Relaxed structures from a DFT study of these cases:
- a 2-atom Au cluster on bare InP(110)
- a single Au adatom on bare InP(110)
- a 3-atom Au cluster on bare InP(110)
- a 4-atom Au cluster on bare InP(110)
- a 5-atom Au cluster on bare InP(110)
- a 6-atom Au cluster on bare InP(110)

They can include metastable forms and reference structures, such as a clean host or a free molecule. Learned potentials proposed many of the starting structures, and made any amorphous part.

A slab (Au3In30P30, net moment 1 μB), relaxed in PBEsol with the first 24 atoms held:
63
Lattice="12.4857 0 0 0 11.7716 0 0 0 27.3" pbc="T T F"
P 2.081 1.657 2.001
P 6.243 1.657 2.001
P 10.405 1.657 2.001
P 2.081 7.543 2.001
P 6.243 7.543 2.001
P 10.405 7.543 2.001
In 0 0.414 2.651
In 4.162 0.414 2.651
In 8.324 0.414 2.651
In 0 6.3 2.651
In 4.162 6.3 2.651
In 8.324 6.3 2.651
In 2.081 2.927 4.232
In 6.243 2.927 4.232
In 10.405 2.927 4.232
In 2.081 8.813 4.232
In 6.243 8.813 4.232
In 10.405 8.813 4.232
P 0 4.406 4.312
P 4.162 4.406 4.312
P 8.324 4.406 4.312
P 0 10.292 4.312
P 4.162 10.292 4.312
P 8.324 10.292 4.312
In 4.178 0.081 6.342
In 12.47 0.081 6.342
In 8.324 0.036 6.39
P 2.081 1.539 6.383
P 6.264 1.561 6.409
P 10.384 1.561 6.409
In 8.324 5.846 6.427
In -0.001 5.85 6.407
In 4.163 5.85 6.407
P 2.081 7.335 6.352
P 6.248 7.345 6.372
P 10.4 7.345 6.372
In 2.081 8.913 8.355
In 6.21 8.893 8.404
In 10.437 8.893 8.404
P 0.004 10.371 8.355
P 4.158 10.371 8.355
P 0.033 4.341 8.499
P 4.129 4.341 8.499
P 8.324 10.31 8.462
P 8.324 4.428 8.584
In 2.081 2.741 8.664
In 6.23 2.865 8.659
In 10.417 2.864 8.659
In 4.18 6.296 10.072
In 12.468 6.296 10.071
In 8.323 0.398 10.194
In 8.324 6.379 10.221
In 0.011 0.044 10.499
In 4.151 0.044 10.498
P 2.081 7.617 10.644
P 6.175 7.667 10.721
P 10.473 7.667 10.721
P 6.198 1.546 10.838
P 10.448 1.547 10.838
P 2.081 1.495 10.89
Au 4.687 9.341 11.536
Au 11.962 9.34 11.536
Au 2.082 9.939 11.502

A slab (Au3In30P30, net moment 1 μB), relaxed in rev-vdW-DF2 with the first 24 atoms held:
63
Lattice="12.4857 0 0 0 11.7716 0 0 0 27.3" pbc="T T F"
P 2.081 1.657 2.001
P 6.243 1.657 2.001
P 10.405 1.657 2.001
P 2.081 7.543 2.001
P 6.243 7.543 2.001
P 10.405 7.543 2.001
In 0 0.414 2.651
In 4.162 0.414 2.651
In 8.324 0.414 2.651
In 0 6.3 2.651
In 4.162 6.3 2.651
In 8.324 6.3 2.651
In 2.081 2.927 4.232
In 6.243 2.927 4.232
In 10.405 2.927 4.232
In 2.081 8.813 4.232
In 6.243 8.813 4.232
In 10.405 8.813 4.232
P 0 4.406 4.312
P 4.162 4.406 4.312
P 8.324 4.406 4.312
P 0 10.292 4.312
P 4.162 10.292 4.312
P 8.324 10.292 4.312
In 8.324 0.018 6.432
In 4.175 0.052 6.393
In 12.473 0.054 6.393
P 2.082 1.54 6.417
P 6.26 1.556 6.44
P 10.387 1.557 6.44
In 4.167 5.846 6.44
In 12.483 5.847 6.44
P 2.082 7.347 6.388
P 6.25 7.361 6.412
P 10.4 7.361 6.412
In 8.325 5.84 6.463
In 2.082 8.895 8.437
In 6.208 8.88 8.494
In 10.44 8.88 8.492
P 8.324 10.321 8.547
P 0.009 10.384 8.462
P 4.153 10.385 8.463
P 0.028 4.341 8.552
P 4.135 4.342 8.553
P 8.323 4.412 8.63
In 2.082 2.734 8.724
In 6.229 2.834 8.725
In 10.417 2.836 8.724
In 12.447 6.25 10.21
In 4.201 6.251 10.213
In 8.324 0.388 10.345
In 8.326 6.305 10.363
In 0.021 0.061 10.64
In 4.141 0.06 10.646
P 2.081 7.581 10.746
P 6.194 7.663 10.847
P 10.458 7.666 10.846
P 2.08 1.565 11.009
P 6.198 1.589 10.97
P 10.45 1.588 10.969
Au 4.74 9.373 11.741
Au 11.92 9.369 11.74
Au 2.086 9.9 11.698

A slab (Au4In30P30), relaxed in r2SCAN+rVV10 with the first 24 atoms held:
64
Lattice="12.4857 0 0 0 11.7716 0 0 0 27.3" pbc="T T F"
P 2.081 1.657 2.001
P 6.243 1.657 2.001
P 10.405 1.657 2.001
P 2.081 7.543 2.001
P 6.243 7.543 2.001
P 10.405 7.543 2.001
In 0 0.414 2.651
In 4.162 0.414 2.651
In 8.324 0.414 2.651
In 0 6.3 2.651
In 4.162 6.3 2.651
In 8.324 6.3 2.651
In 2.081 2.927 4.232
In 6.243 2.927 4.232
In 10.405 2.927 4.232
In 2.081 8.813 4.232
In 6.243 8.813 4.232
In 10.405 8.813 4.232
P 0 4.406 4.312
P 4.162 4.406 4.312
P 8.324 4.406 4.312
P 0 10.292 4.312
P 4.162 10.292 4.312
P 8.324 10.292 4.312
In 0.009 0.037 6.392
In 4.18 0.038 6.382
In 8.321 0.012 6.403
P 2.097 1.518 6.375
P 6.266 1.538 6.409
P 10.395 1.52 6.399
In 4.172 5.878 6.391
In 8.311 5.859 6.424
In 12.484 5.867 6.39
P 2.078 7.356 6.367
P 6.25 7.378 6.388
P 10.398 7.358 6.372
P 0.014 4.294 8.417
In 2.119 8.869 8.433
In 10.436 8.893 8.411
P 4.148 10.38 8.444
P 4.173 4.364 8.459
In 6.203 8.899 8.459
P 0.028 10.338 8.462
P 8.326 10.31 8.502
In 2.123 2.803 8.607
In 10.369 2.878 8.602
P 8.297 4.437 8.572
In 6.213 2.82 8.668
In 0.058 6.154 10.046
In 4.237 6.225 10.107
In 8.254 0.401 10.24
In 8.347 6.329 10.252
In 12.453 0.276 10.373
P 10.548 7.542 10.643
P 2.114 7.452 10.656
In 4.025 11.761 10.679
P 2.067 1.628 10.823
P 10.357 1.634 10.82
P 6.23 7.603 10.764
P 6.127 1.536 10.861
Au 4.958 9.401 11.655
Au 11.712 9.189 11.786
Au 2.285 9.565 11.754
Au 0.513 11.18 12.891

A slab (Au4In30P30), relaxed in r2SCAN+rVV10 with the first 24 atoms held:
64
Lattice="12.4857 0 0 0 11.7716 0 0 0 27.3" pbc="T T F"
P 2.081 1.657 2.001
P 6.243 1.657 2.001
P 10.405 1.657 2.001
P 2.081 7.543 2.001
P 6.243 7.543 2.001
P 10.405 7.543 2.001
In 0 0.414 2.651
In 4.162 0.414 2.651
In 8.324 0.414 2.651
In 0 6.3 2.651
In 4.162 6.3 2.651
In 8.324 6.3 2.651
In 2.081 2.927 4.232
In 6.243 2.927 4.232
In 10.405 2.927 4.232
In 2.081 8.813 4.232
In 6.243 8.813 4.232
In 10.405 8.813 4.232
P 0 4.406 4.312
P 4.162 4.406 4.312
P 8.324 4.406 4.312
P 0 10.292 4.312
P 4.162 10.292 4.312
P 8.324 10.292 4.312
In 0.011 0.005 6.381
In 8.31 0.017 6.374
P 2.076 1.523 6.414
P 6.22 1.491 6.373
P 10.407 1.488 6.363
In 0.021 5.885 6.426
In 4.175 5.878 6.405
In 8.339 5.905 6.399
P 2.11 7.382 6.386
P 6.245 7.393 6.391
P 10.425 7.385 6.367
In 4.136 11.763 6.409
In 6.277 2.997 8.443
In 10.414 2.976 8.449
P 0.016 10.189 8.387
P 8.305 10.252 8.414
P 4.158 4.417 8.513
P 8.344 4.459 8.479
P 4.163 10.302 8.518
In 2.047 2.977 8.554
P 12.471 4.471 8.551
In 2.094 8.72 8.589
In 10.374 8.73 8.554
In 6.228 8.754 8.582
In 0.244 0.225 10.055
In 8.28 0.284 10.118
In 4.099 0.433 10.167
In 4.116 6.3 10.219
P 10.524 1.338 10.483
In 8.217 6.089 10.479
In 12.343 6.195 10.473
P 6.288 1.658 10.692
P 2.072 1.711 10.839
P 2.02 7.513 10.84
P 6.18 7.563 10.816
P 10.274 7.602 10.779
Au 7.28 3.494 11.745
Au 10.929 3.114 11.809
Au 9.179 4.983 12.719
Au 11.898 5.23 13.001

A slab (Au4In30P30), relaxed in r2SCAN+rVV10 with the first 24 atoms held:
64
Lattice="12.4857 0 0 0 11.7716 0 0 0 27.3" pbc="T T F"
P 2.081 1.657 2.001
P 6.243 1.657 2.001
P 10.405 1.657 2.001
P 2.081 7.543 2.001
P 6.243 7.543 2.001
P 10.405 7.543 2.001
In 0 0.414 2.651
In 4.162 0.414 2.651
In 8.324 0.414 2.651
In 0 6.3 2.651
In 4.162 6.3 2.651
In 8.324 6.3 2.651
In 2.081 2.927 4.232
In 6.243 2.927 4.232
In 10.405 2.927 4.232
In 2.081 8.813 4.232
In 6.243 8.813 4.232
In 10.405 8.813 4.232
P 0 4.406 4.312
P 4.162 4.406 4.312
P 8.324 4.406 4.312
P 0 10.292 4.312
P 4.162 10.292 4.312
P 8.324 10.292 4.312
In 0.009 0.039 6.39
In 4.178 0.039 6.383
In 8.32 0.012 6.402
P 2.094 1.52 6.378
P 6.264 1.538 6.41
P 10.392 1.518 6.398
In 4.168 5.878 6.391
In 8.306 5.86 6.425
In 12.477 5.868 6.39
P 2.073 7.353 6.364
P 6.245 7.378 6.389
P 10.392 7.358 6.375
P 0.011 4.294 8.414
In 2.115 8.865 8.427
In 10.434 8.891 8.419
P 4.143 10.376 8.442
P 4.174 4.362 8.458
In 6.203 8.902 8.457
P 0.025 10.336 8.457
P 8.324 10.311 8.501
In 2.12 2.807 8.611
In 10.366 2.876 8.6
P 8.3 4.44 8.576
In 6.215 2.826 8.667
In 0.044 6.151 10.045
In 4.255 6.227 10.104
In 8.252 0.404 10.239
In 8.348 6.339 10.26
In 12.454 0.279 10.361
P 2.115 7.435 10.638
P 10.555 7.558 10.662
In 4.029 11.761 10.672
P 2.069 1.623 10.825
P 10.357 1.631 10.818
P 6.23 7.622 10.768
P 6.126 1.541 10.859
Au 4.908 9.398 11.669
Au 11.783 9.183 11.788
Au 2.224 9.524 11.769
Au 0.541 11.23 12.887

A slab (Au4In30P30), relaxed in r2SCAN+rVV10 with the first 24 atoms held:
64
Lattice="12.4857 0 0 0 11.7716 0 0 0 27.3" pbc="T T F"
P 2.081 1.657 2.001
P 6.243 1.657 2.001
P 10.405 1.657 2.001
P 2.081 7.543 2.001
P 6.243 7.543 2.001
P 10.405 7.543 2.001
In 0 0.414 2.651
In 4.162 0.414 2.651
In 8.324 0.414 2.651
In 0 6.3 2.651
In 4.162 6.3 2.651
In 8.324 6.3 2.651
In 2.081 2.927 4.232
In 6.243 2.927 4.232
In 10.405 2.927 4.232
In 2.081 8.813 4.232
In 6.243 8.813 4.232
In 10.405 8.813 4.232
P 0 4.406 4.312
P 4.162 4.406 4.312
P 8.324 4.406 4.312
P 0 10.292 4.312
P 4.162 10.292 4.312
P 8.324 10.292 4.312
P 2.087 1.487 6.38
P 6.256 1.482 6.381
P 10.422 1.471 6.369
In 0.003 5.901 6.402
In 4.151 5.922 6.382
In 8.315 5.915 6.397
P 2.067 7.42 6.407
P 6.236 7.403 6.374
P 10.412 7.403 6.396
In 0.023 11.746 6.417
In 4.168 11.763 6.393
In 8.331 11.758 6.391
In 2.123 3.012 8.442
In 10.379 3.005 8.409
P 4.177 4.496 8.446
P 8.306 10.207 8.43
In 6.212 2.991 8.458
P 0.003 4.424 8.498
P 8.306 4.457 8.477
P 4.16 10.249 8.463
P 0.025 10.29 8.541
In 6.213 8.692 8.602
In 10.425 8.757 8.6
In 2.121 8.707 8.662
In 4.133 0.346 10.109
In 8.224 0.287 10.072
In 12.475 0.397 10.213
In 0.057 6.285 10.238
In 8.344 6.169 10.39
P 10.29 1.596 10.606
P 6.208 1.626 10.719
P 2.085 1.673 10.718
In 4.268 5.901 10.675
P 6.243 7.528 10.824
P 10.447 7.524 10.821
P 2.176 7.439 10.865
Au 3.21 3.525 11.625
Au 9.335 3.303 11.797
Au 5.836 3.777 11.776
Au 7.866 5.149 12.848

A slab (Au4In30P30), relaxed in r2SCAN+rVV10 with the first 24 atoms held:
64
Lattice="12.4857 0 0 0 11.7716 0 0 0 27.3" pbc="T T F"
P 2.081 1.657 2.001
P 6.243 1.657 2.001
P 10.405 1.657 2.001
P 2.081 7.543 2.001
P 6.243 7.543 2.001
P 10.405 7.543 2.001
In 0 0.414 2.651
In 4.162 0.414 2.651
In 8.324 0.414 2.651
In 0 6.3 2.651
In 4.162 6.3 2.651
In 8.324 6.3 2.651
In 2.081 2.927 4.232
In 6.243 2.927 4.232
In 10.405 2.927 4.232
In 2.081 8.813 4.232
In 6.243 8.813 4.232
In 10.405 8.813 4.232
P 0 4.406 4.312
P 4.162 4.406 4.312
P 8.324 4.406 4.312
P 0 10.292 4.312
P 4.162 10.292 4.312
P 8.324 10.292 4.312
In 0.012 0.012 6.393
In 4.167 0.005 6.403
In 8.332 0.024 6.401
P 2.09 1.518 6.404
P 6.243 1.512 6.386
P 10.419 1.514 6.391
In 4.145 5.87 6.396
In 8.326 5.903 6.379
In 12.484 5.89 6.396
P 2.084 7.382 6.383
P 6.222 7.358 6.352
P 10.408 7.392 6.395
In 6.255 8.817 8.45
P 0.011 10.256 8.445
P 8.309 10.292 8.432
In 10.389 2.977 8.513
P 0.009 4.422 8.498
P 4.18 4.413 8.496
P 8.298 4.405 8.451
In 2.101 8.81 8.521
In 10.377 8.825 8.546
P 4.171 10.298 8.493
In 2.088 2.926 8.575
In 6.248 2.866 8.578
In 0.074 0.338 10.141
In 0.001 6.329 10.143
In 8.433 6.255 10.127
In 4.171 0.419 10.183
In 4.066 6.294 10.163
P 10.295 1.349 10.466
In 8.063 11.721 10.538
P 6.279 7.442 10.658
P 2.073 1.653 10.812
P 6.22 1.68 10.802
P 2.06 7.606 10.808
P 10.419 7.584 10.813
Au 7.076 9.349 11.761
Au 10.07 1.563 12.708
Au 8.339 11.16 13.13
Au 9.363 0.852 15.086

A slab (Au4In30P30), relaxed in r2SCAN+rVV10 with the first 24 atoms held:
64
Lattice="12.4857 0 0 0 11.7716 0 0 0 27.3" pbc="T T F"
P 2.081 1.657 2.001
P 6.243 1.657 2.001
P 10.405 1.657 2.001
P 2.081 7.543 2.001
P 6.243 7.543 2.001
P 10.405 7.543 2.001
In 0 0.414 2.651
In 4.162 0.414 2.651
In 8.324 0.414 2.651
In 0 6.3 2.651
In 4.162 6.3 2.651
In 8.324 6.3 2.651
In 2.081 2.927 4.232
In 6.243 2.927 4.232
In 10.405 2.927 4.232
In 2.081 8.813 4.232
In 6.243 8.813 4.232
In 10.405 8.813 4.232
P 0 4.406 4.312
P 4.162 4.406 4.312
P 8.324 4.406 4.312
P 0 10.292 4.312
P 4.162 10.292 4.312
P 8.324 10.292 4.312
In 4.118 5.962 6.317
P 6.244 7.358 6.347
In 8.337 0.024 6.404
In 4.191 0.057 6.378
P 2.062 1.475 6.35
P 10.427 1.503 6.414
In 12.455 5.81 6.443
In 8.35 5.9 6.381
P 2.006 7.372 6.362
P 10.436 7.376 6.378
In 0.001 11.732 6.43
P 6.277 1.553 6.491
P 4.118 4.425 8.276
P 8.338 10.216 8.383
P 4.167 10.305 8.38
In 2.089 2.883 8.474
P 8.362 4.487 8.489
In 2.17 8.732 8.519
In 6.217 8.778 8.469
In 10.445 8.798 8.509
In 10.307 2.825 8.631
P 12.444 4.337 8.572
P 0.067 10.269 8.556
In 6.231 3.055 8.653
In 12.268 0.389 10.234
In 12.423 6.241 10.243
In 8.392 6.331 10.228
In 4.306 5.729 10.433
In 8.322 11.403 10.632
P 2.025 1.533 10.676
P 2.226 7.259 10.697
In 3.78 11.439 10.656
P 6.212 7.523 10.76
P 10.446 7.64 10.834
P 10.13 1.486 10.861
P 6.149 3.244 11.268
Au 3.836 2.968 11.387
Au 6.086 0.898 11.536
Au 6.085 9.952 11.481
Au 3.498 8.993 11.668

A slab (Au4In30P30), relaxed in PBEsol with the first 24 atoms held:
64
Lattice="12.4857 0 0 0 11.7716 0 0 0 27.3" pbc="T T F"
P 2.081 1.657 2.001
P 6.243 1.657 2.001
P 10.405 1.657 2.001
P 2.081 7.543 2.001
P 6.243 7.543 2.001
P 10.405 7.543 2.001
In 0 0.414 2.651
In 4.162 0.414 2.651
In 8.324 0.414 2.651
In 0 6.3 2.651
In 4.162 6.3 2.651
In 8.324 6.3 2.651
In 2.081 2.927 4.232
In 6.243 2.927 4.232
In 10.405 2.927 4.232
In 2.081 8.813 4.232
In 6.243 8.813 4.232
In 10.405 8.813 4.232
P 0 4.406 4.312
P 4.162 4.406 4.312
P 8.324 4.406 4.312
P 0 10.292 4.312
P 4.162 10.292 4.312
P 8.324 10.292 4.312
P 2.083 1.486 6.372
P 6.25 1.481 6.373
P 10.416 1.47 6.359
In 0.002 5.911 6.39
In 4.148 5.929 6.371
In 8.315 5.923 6.387
P 2.065 7.426 6.402
P 6.232 7.404 6.371
P 10.41 7.409 6.393
In 0.018 11.755 6.408
In 4.164 11.768 6.386
In 8.326 11.763 6.384
In 2.118 3.012 8.427
In 6.21 2.994 8.441
In 10.379 3.01 8.389
P 4.171 4.495 8.43
P 8.302 10.198 8.414
P 0.002 4.426 8.473
P 8.303 4.455 8.459
P 4.163 10.248 8.452
P 0.028 10.298 8.53
In 6.212 8.69 8.597
In 10.427 8.768 8.589
In 2.119 8.713 8.651
In 8.214 0.305 10.027
In 4.14 0.37 10.072
In 12.474 0.42 10.19
In 0.059 6.295 10.195
In 8.356 6.175 10.355
P 10.279 1.608 10.577
In 4.27 5.91 10.63
P 2.092 1.686 10.703
P 6.208 1.652 10.707
P 2.179 7.436 10.849
P 6.251 7.516 10.817
P 10.454 7.531 10.805
Au 3.245 3.514 11.565
Au 9.271 3.287 11.746
Au 5.858 3.801 11.726
Au 7.856 5.164 12.812

A slab (Au4In30P30), relaxed in rev-vdW-DF2 with the first 24 atoms held:
64
Lattice="12.4857 0 0 0 11.7716 0 0 0 27.3" pbc="T T F"
P 2.081 1.657 2.001
P 6.243 1.657 2.001
P 10.405 1.657 2.001
P 2.081 7.543 2.001
P 6.243 7.543 2.001
P 10.405 7.543 2.001
In 0 0.414 2.651
In 4.162 0.414 2.651
In 8.324 0.414 2.651
In 0 6.3 2.651
In 4.162 6.3 2.651
In 8.324 6.3 2.651
In 2.081 2.927 4.232
In 6.243 2.927 4.232
In 10.405 2.927 4.232
In 2.081 8.813 4.232
In 6.243 8.813 4.232
In 10.405 8.813 4.232
P 0 4.406 4.312
P 4.162 4.406 4.312
P 8.324 4.406 4.312
P 0 10.292 4.312
P 4.162 10.292 4.312
P 8.324 10.292 4.312
P 2.082 1.499 6.41
P 6.25 1.494 6.412
P 10.415 1.481 6.395
In 0.004 5.895 6.431
In 4.15 5.903 6.42
In 8.313 5.901 6.434
P 2.07 7.424 6.434
P 6.231 7.404 6.402
P 10.409 7.407 6.425
In 0.018 11.747 6.444
In 4.163 11.761 6.422
In 8.324 11.755 6.42
In 2.121 2.998 8.51
In 6.207 2.977 8.528
In 10.378 2.998 8.466
P 4.173 4.509 8.534
P 4.161 10.25 8.51
P 8.303 10.196 8.472
P 0.003 4.436 8.557
P 8.3 4.465 8.554
P 0.029 10.285 8.58
In 2.121 8.688 8.719
In 6.209 8.669 8.663
In 10.427 8.741 8.659
In 4.135 0.328 10.213
In 8.22 0.26 10.169
In 12.483 0.355 10.328
In 0.057 6.281 10.345
In 8.348 6.175 10.502
P 10.294 1.599 10.683
P 6.21 1.638 10.828
P 2.086 1.685 10.823
In 4.269 5.922 10.78
P 6.248 7.565 10.937
P 10.449 7.564 10.933
P 2.176 7.478 10.98
Au 3.199 3.539 11.764
Au 9.366 3.295 11.936
Au 5.857 3.798 11.907
Au 7.905 5.172 13.012

A slab (Au4In30P30), relaxed in PBEsol with the first 24 atoms held:
64
Lattice="12.4857 0 0 0 11.7716 0 0 0 27.3" pbc="T T F"
P 2.081 1.657 2.001
P 6.243 1.657 2.001
P 10.405 1.657 2.001
P 2.081 7.543 2.001
P 6.243 7.543 2.001
P 10.405 7.543 2.001
In 0 0.414 2.651
In 4.162 0.414 2.651
In 8.324 0.414 2.651
In 0 6.3 2.651
In 4.162 6.3 2.651
In 8.324 6.3 2.651
In 2.081 2.927 4.232
In 6.243 2.927 4.232
In 10.405 2.927 4.232
In 2.081 8.813 4.232
In 6.243 8.813 4.232
In 10.405 8.813 4.232
P 0 4.406 4.312
P 4.162 4.406 4.312
P 8.324 4.406 4.312
P 0 10.292 4.312
P 4.162 10.292 4.312
P 8.324 10.292 4.312
P 6.222 7.359 6.345
In 0.012 0.02 6.383
In 4.166 0.012 6.393
In 8.332 0.03 6.392
P 2.09 1.521 6.397
P 6.243 1.513 6.379
P 10.418 1.517 6.387
In 4.144 5.878 6.387
In 8.325 5.909 6.37
In 12.483 5.896 6.388
P 2.082 7.384 6.375
P 10.407 7.393 6.386
P 8.296 4.402 8.435
In 6.255 8.82 8.437
P 0.01 10.256 8.427
P 8.31 10.291 8.416
In 10.39 2.98 8.505
P 0.01 4.421 8.481
P 4.183 4.416 8.481
In 2.1 8.814 8.506
In 10.378 8.827 8.529
P 4.17 10.296 8.473
In 2.09 2.933 8.559
In 6.246 2.868 8.564
In 0.078 0.352 10.102
In 4.168 0.43 10.14
In 0.001 6.343 10.103
In 4.069 6.314 10.125
In 8.437 6.268 10.086
P 10.291 1.343 10.449
In 8.056 11.73 10.504
P 6.286 7.451 10.642
P 2.075 1.66 10.79
P 6.214 1.682 10.785
P 2.059 7.614 10.787
P 10.42 7.591 10.791
Au 7.098 9.346 11.73
Au 10.071 1.531 12.685
Au 8.318 11.171 13.103
Au 9.355 0.833 15.058

A slab (Au4In30P30), relaxed in rev-vdW-DF2 with the first 24 atoms held:
64
Lattice="12.4857 0 0 0 11.7716 0 0 0 27.3" pbc="T T F"
P 2.081 1.657 2.001
P 6.243 1.657 2.001
P 10.405 1.657 2.001
P 2.081 7.543 2.001
P 6.243 7.543 2.001
P 10.405 7.543 2.001
In 0 0.414 2.651
In 4.162 0.414 2.651
In 8.324 0.414 2.651
In 0 6.3 2.651
In 4.162 6.3 2.651
In 8.324 6.3 2.651
In 2.081 2.927 4.232
In 6.243 2.927 4.232
In 10.405 2.927 4.232
In 2.081 8.813 4.232
In 6.243 8.813 4.232
In 10.405 8.813 4.232
P 0 4.406 4.312
P 4.162 4.406 4.312
P 8.324 4.406 4.312
P 0 10.292 4.312
P 4.162 10.292 4.312
P 8.324 10.292 4.312
In 0.011 0.006 6.424
In 8.331 0.012 6.436
P 2.089 1.525 6.432
P 6.243 1.518 6.414
P 10.417 1.52 6.42
In 4.142 5.865 6.425
In 8.325 5.899 6.407
In 12.483 5.886 6.425
P 2.082 7.392 6.413
P 6.22 7.366 6.38
P 10.407 7.403 6.425
In 4.165 11.77 6.434
P 0.015 4.427 8.55
P 4.182 4.415 8.547
P 8.294 4.404 8.5
In 6.256 8.798 8.514
P 0.009 10.258 8.5
P 4.172 10.302 8.549
P 8.307 10.299 8.506
In 6.247 2.845 8.641
In 2.09 2.908 8.637
In 10.393 2.967 8.572
In 2.102 8.794 8.586
In 10.374 8.807 8.614
In 0.081 0.324 10.244
In 8.442 6.232 10.229
In 0.002 6.319 10.246
In 4.173 0.412 10.285
In 4.059 6.277 10.267
P 10.29 1.355 10.566
In 8.057 11.723 10.641
P 6.283 7.448 10.758
P 2.074 1.678 10.924
P 6.221 1.71 10.914
P 2.06 7.633 10.92
P 10.419 7.604 10.927
Au 7.085 9.345 11.901
Au 10.086 1.641 12.82
Au 8.35 11.197 13.266
Au 9.375 0.93 15.228

A slab (Au5In30P30, net moment 1 μB), relaxed in r2SCAN+rVV10 with the first 24 atoms held:
65
Lattice="12.4857 0 0 0 11.7716 0 0 0 27.3" pbc="T T F"
P 2.081 1.657 2.001
P 6.243 1.657 2.001
P 10.405 1.657 2.001
P 2.081 7.543 2.001
P 6.243 7.543 2.001
P 10.405 7.543 2.001
In 0 0.414 2.651
In 4.162 0.414 2.651
In 8.324 0.414 2.651
In 0 6.3 2.651
In 4.162 6.3 2.651
In 8.324 6.3 2.651
In 2.081 2.927 4.232
In 6.243 2.927 4.232
In 10.405 2.927 4.232
In 2.081 8.813 4.232
In 6.243 8.813 4.232
In 10.405 8.813 4.232
P 0 4.406 4.312
P 4.162 4.406 4.312
P 8.324 4.406 4.312
P 0 10.292 4.312
P 4.162 10.292 4.312
P 8.324 10.292 4.312
P 2.081 1.486 6.381
P 6.246 1.478 6.363
P 10.41 1.489 6.383
In 0.001 5.888 6.405
In 4.167 5.913 6.401
In 8.323 5.913 6.4
P 2.068 7.399 6.394
P 6.246 7.402 6.376
P 10.423 7.402 6.395
In 0.001 11.758 6.413
In 4.163 11.762 6.388
In 8.328 11.763 6.388
In 2.118 3.007 8.442
In 6.244 2.985 8.433
In 10.368 3.007 8.446
P 4.163 10.192 8.415
P 8.321 10.2 8.419
P 0.001 4.426 8.516
P 4.184 4.47 8.482
P 8.304 4.473 8.483
In 2.059 8.744 8.599
In 6.244 8.659 8.627
In 10.428 8.751 8.601
P 0.004 10.348 8.554
In 4.064 0.242 10.08
In 8.426 0.249 10.085
In 12.479 0.477 10.243
In 12.479 6.306 10.241
P 6.243 1.391 10.515
In 4.122 6.045 10.544
In 8.347 6.049 10.547
P 2.158 1.713 10.732
P 10.324 1.727 10.742
P 2.076 7.544 10.828
P 6.234 7.473 10.83
P 10.398 7.545 10.831
Au 3.199 3.568 11.755
Au 9.267 3.573 11.764
Au 6.239 3.163 11.911
Au 4.877 5.172 13.053
Au 7.586 5.181 13.056

A slab (Au5In30P30, net moment 1 μB), relaxed in r2SCAN+rVV10 with the first 24 atoms held:
65
Lattice="12.4857 0 0 0 11.7716 0 0 0 27.3" pbc="T T F"
P 2.081 1.657 2.001
P 6.243 1.657 2.001
P 10.405 1.657 2.001
P 2.081 7.543 2.001
P 6.243 7.543 2.001
P 10.405 7.543 2.001
In 0 0.414 2.651
In 4.162 0.414 2.651
In 8.324 0.414 2.651
In 0 6.3 2.651
In 4.162 6.3 2.651
In 8.324 6.3 2.651
In 2.081 2.927 4.232
In 6.243 2.927 4.232
In 10.405 2.927 4.232
In 2.081 8.813 4.232
In 6.243 8.813 4.232
In 10.405 8.813 4.232
P 0 4.406 4.312
P 4.162 4.406 4.312
P 8.324 4.406 4.312
P 0 10.292 4.312
P 4.162 10.292 4.312
P 8.324 10.292 4.312
In -0.001 0.018 6.401
In 4.151 0.056 6.382
In 8.314 0.064 6.365
P 2.064 1.541 6.409
P 10.411 1.534 6.403
P 6.237 1.557 6.417
In 0.019 5.82 6.437
In 4.153 5.872 6.392
In 8.349 5.876 6.395
P 6.25 7.336 6.356
P 10.446 7.343 6.372
P 2.068 7.352 6.372
P 8.313 10.264 8.327
In 2.079 8.846 8.447
In 6.198 8.856 8.407
In 10.401 8.857 8.427
P 4.139 10.313 8.381
P 4.141 4.393 8.495
P 8.39 4.439 8.526
P 0 10.314 8.491
In 10.438 2.861 8.627
In 6.284 3.003 8.569
P 0.023 4.415 8.585
In 2.102 2.829 8.663
In 4.062 6.283 10.13
In 8.325 6.357 10.14
In 0.043 0.395 10.241
In 12.341 6.312 10.315
In 8.469 0.006 10.351
P 6.244 1.337 10.485
In 4.121 11.675 10.579
P 6.172 7.557 10.68
P 10.401 1.574 10.824
P 2.029 7.598 10.759
P 10.262 7.795 10.815
P 2.162 1.55 10.863
Au 3.353 9.343 11.688
Au 8.814 9.428 11.853
Au 6.018 9.589 11.947
Au 6.669 0.447 12.576
Au 7.525 10.328 14.132

A slab (Au5In30P30, net moment 1 μB), relaxed in r2SCAN+rVV10 with the first 24 atoms held:
65
Lattice="12.4857 0 0 0 11.7716 0 0 0 27.3" pbc="T T F"
P 2.081 1.657 2.001
P 6.243 1.657 2.001
P 10.405 1.657 2.001
P 2.081 7.543 2.001
P 6.243 7.543 2.001
P 10.405 7.543 2.001
In 0 0.414 2.651
In 4.162 0.414 2.651
In 8.324 0.414 2.651
In 0 6.3 2.651
In 4.162 6.3 2.651
In 8.324 6.3 2.651
In 2.081 2.927 4.232
In 6.243 2.927 4.232
In 10.405 2.927 4.232
In 2.081 8.813 4.232
In 6.243 8.813 4.232
In 10.405 8.813 4.232
P 0 4.406 4.312
P 4.162 4.406 4.312
P 8.324 4.406 4.312
P 0 10.292 4.312
P 4.162 10.292 4.312
P 8.324 10.292 4.312
In 0.016 0.014 6.382
In 4.179 0.001 6.396
In 8.329 0 6.393
P 2.098 1.507 6.398
P 6.256 1.506 6.396
P 10.414 1.493 6.363
In 4.152 5.895 6.39
In 8.32 5.892 6.419
In 12.479 5.885 6.403
P 2.072 7.384 6.375
P 6.235 7.384 6.388
P 10.404 7.393 6.388
In 10.382 2.981 8.448
P 8.286 10.238 8.449
P 12.465 10.288 8.445
In 2.103 2.96 8.527
In 6.281 2.992 8.503
P 0.01 4.422 8.506
P 4.18 4.429 8.458
P 8.338 4.483 8.528
In 2.055 8.773 8.535
P 4.153 10.238 8.456
In 6.213 8.701 8.593
In 10.383 8.759 8.577
In 4.034 0.321 10.119
In 0.165 0.366 10.106
In 8.331 0.282 10.158
In 0.016 6.326 10.191
In 4.097 6.156 10.298
P 10.453 1.509 10.616
In 8.534 6.003 10.64
P 6.187 1.508 10.657
P 2.111 1.727 10.823
P 2.097 7.582 10.779
P 10.482 7.621 10.824
P 6.42 7.543 10.852
Au 9.775 3.479 11.601
Au 5.953 3.187 12.167
Au 5.632 5.864 12.395
Au 8.156 4.839 13.062
Au 6.008 4.44 14.603
